crystal & symmetry & system & functional & remark & E$_{form}$ [eV per atom] \\
\hline
TlAlPSb & Pmm2, no. 25 & - & MS1 & - & -0.05 \\
ZrTiGe2O8 & P2/c & 2 + 2 superlattice & MS2 & doubtful: it includes the strain energy of another functional's geometry & -2.49 \\